Sn<sub>3</sub>Cd<sub>2</sub>O<sub>8</sub> in C2/m was studied in HSE06, where its elastic-constant Debye temperature T<sub>D</sub> equals 343.0 K.